DFT results

When a vacuum-separated Hf₀.₅Zr₀.₅O₂ (011) slab containing 8 cation planes and constructed from the non-centrosymmetric orthorhombic structure (space group Pca2_1) (spontaneous polarization along c, Hf/Zr/Hf/Zr plane sequence, top and bottom surfaces each with 3 H₂O added per 37 Å²) is calculated with PBEsol on r²SCAN+rVV10 geometries (remark: not checked against measurements; includes the effect of the field from its faces' net charge), the surface excess energy per unit area relative to the parent crystal and gaseous H₂O at 0 K, averaged over both sides is -0.074 J/m² and the energy with respect to the bulk monoclinic (P21/c) phase and isolated H₂O at 0 K is 33.6 meV per cation.
When a vacuum-separated HfO₂ (111) slab containing 2 cation planes and constructed from the non-centrosymmetric orthorhombic structure (space group Pca2_1) (c as the polar axis, unpassivated) is calculated with one-shot HSE06 on r²SCAN+rVV10 orbitals and geometries (remark: not checked against measurements; includes the effect of the field from its faces' net charge), the surface excess energy per unit area relative to the parent crystal, averaged over both sides is 1.229 J/m² and the excess energy over the monoclinic bulk crystal (space group P21/c) is 933.4 meV per cation.
We ran LDA on r²SCAN+rVV10 geometries on a vacuum-separated ZrO₂ (011) slab containing 8 cation planes and constructed from the non-centrosymmetric orthorhombic structure (space group Pca2_1) (c as the polar axis, 3 O removed from each side per 38 Å² cell, 2 F added for every O removed) (remark: not checked against measurements; includes the effect of the field from its faces' net charge) and found that its area-normalized excess energy ΔE/2A (average of both faces, relative to the crystal and free HF and H₂O at 0 K) is -0.698 J/m² and its ΔE vs. bulk m-phase (P21/c) and free HF and H₂O at 0 K is -165.9 meV per cation.